At the r2SCAN meta-GGA level, RbSn2AsBr2 [P-6m2] shows an elastic tensor component C<sub>44</sub> of 17.32 GPa, a Poisson's ratio (Voigt–Reuss–Hill average) of 0.323, a v<sub>L</sub> (polycrystal) of 3.119 km s⁻¹, a polycrystalline transverse sound velocity of 1.594 km s⁻¹ and an elastic Debye temperature θ<sub>D</sub> of 166.8 K.
At the DFT (PBEsol) level, monoclinic NbYO<sub>4</sub> [P2/c, No. 13] (started as P2/c) shows an a-axis length of 5.090 Å, a b of 5.395 Å, a c lattice constant of 5.281 Å, a mass density of 5.662 g/cc, an average nearest-neighbour interatomic distance of 1.967 Å and a β angle of the conventional unit cell of 96.11 degrees. Measurements on NbYO4 (β-fergusonite, C2/c) find a density of 5.57 g/cm³ (calculated from cell).
According to RPBE, tetragonal Cu<sub>2</sub>PtCo [P4mm, No. 99] has a net magnetization of 0.48 μ_B/atom.
At the DFT (PBEsol) level, PbTeO3 [P21/m] (remark: doubtful) shows an average nearest-neighbour interatomic distance of 2.010 Å.
According to DFT (PBEsol), trigonal Zn<sub>2</sub>CaP<sub>2</sub> [P-3m1, No. 164] (+1.5% biaxial strain in the (11-20) plane) has a computed minimum direct band gap of 0.952 eV.
According to r2SCAN meta-GGA, MnSnSe3 [R3] (spins alternating (0001) planes) (remark: doubtful: it includes the strain energy of another functional's geometry) has an E − E<sub>FM</sub> (FM-initialized reference) of 52.09 meV per Mn atom.
At the DFT (PBEsol) level, monoclinic Al<sub>5</sub>GaP<sub>2</sub>Sb<sub>4</sub> [Cm, No. 8] (+3% uniaxial strain along [010]) shows a computed minimum direct band gap of 0.343 eV.
According to MEAM (force field), 15R-SiC (-1% biaxial strain in the (0001) plane) has an energy relative to the unstrained structure of 3.878 meV/atom and an average in-plane stress (tensile positive) of -6.037 GPa.
According to LAK, antiperovskite ZnMn<sub>3</sub>C [Pm-3m, No. 221] (spins alternating (111) planes) has a DOS within ~0.4 eV of E<sub>F</sub> of 0.662 states/eV per atom and a maximum local spin moment of 3.256 μB. In experiments on ZnMn3C (cubic, Pm-3m), the ordered moment is 1.6 μB (for Mn, ferromagnetic cubic phase, between 233 K and 380 K).
According to DFT (PBE), rhombohedral Co<sub>3</sub>RuSi<sub>4</sub> [R3, No. 146] (+2% biaxial strain in the (0001) plane) has a DOS within ~0.2 eV of E<sub>F</sub> of 0.616 states/eV per atom, a near-E<sub>F</sub> spin polarization of -52.06 %, a maximum local spin moment of 0.285 μB and an average in-plane stress (tensile positive) of 6.784 GPa.
According to r2SCAN+rVV10, Ba2SnTiO6 [P4/mmm] (at 8 GPa) has a computed minimum direct band gap of 2.521 eV.
At the MACE-MPA-0+D3(BJ) (machine-learned potential) level, orthorhombic ordered WS<sub>0.5</sub>Se<sub>1.5</sub> [Pmn2<sub>1</sub>, No. 31] (-1.5% biaxial strain in the (001) plane) shows an energy relative to the unstrained structure of 6.636 meV/atom and an average in-plane stress (tensile positive) of -3.572 GPa.